Task: estimate the DFT-PBEsol result for tetragonal RbCaInP₂ (P4̄m2) (under biaxial strain of +2.4% in the (001) plane, other dimensions fixed).
Answer: softest optical mode frequency at q = 0 (negative if unstable) 41.36 cm⁻¹